DFT results

At the DD-r²SCANH with spin-orbit coupling level, K2PbO3 (Cmc21) shows a bandgap difference (lowest direct − fundamental, DD-r2SCANH) of 0.01 eV.
At the r2SCAN meta-GGA level, LuBi2O4Br (P4/mmm) shows a heat of formation of -2.15 eV/atom.